First-principles data

## chalcopyrite silver gallium selenide, bands: hse06, direction: fastest, kelvin: 300, field: 100, length: 50, mass: 0.14, screening: 0.04
ensemble Monte Carlo (on r2SCAN's valleys corrected by HSE06, with an input set by hand) results
remark: with an input chosen by hand
mean electron velocity over the first 50 nm of travel (E = 100 kV/cm): 2.87 10⁷ cm/s
electron drift mobility in the field direction from Monte Carlo simulation: 730 cm2/V·s

## monoclinic copper germanium sulfide
HSE06 results
mean atomic volume: 18.6 Å³ per atom

## ZnSnAsP (I212121)
HSE06 results
calculated direct band gap: 1.14 eV
calculated band gap with SOC: 1.07 eV

## BiP5 (P21)
r2SCAN results
mean atomic volume: 22.5 Å³ per atom

## NiCa8 (Fm-3m)
r2SCAN results
mean atomic volume: 38.7 Å³ per atom

## Ga4HgAs4Se (Cm), temperature: 300, grain: 20, mass of: Hg, mass: 69.7
Boltzmann equation in r2SCAN, with Hg's mass set to 69.7 results
mean phonon thermal conductivity κph for 20 nm grains at room temperature from the Boltzmann transport equation with r2SCAN force constants and an altered mass for one atomic species: 2.07 W/(m K)

## Sn2InBr5 (101) surface (I4/mcm)
r2SCAN+rVV10 results
surface energy σ: 0.23 J m-2

## Cr2GaC MAX phase (P63/mmc), (10-10) surface
PBEsol results
work function φ: 4.48 eV